Computed values

[r²SCAN] Rb2HSeI [P21/m]: mean distance from the Rb site to its first shell of neighbours = 3.467 Å
[GGA-PBEsol] Rb4Pt2S2TeSe [Cm]: mean distance from the Rb site to its first shell of neighbours = 3.579 Å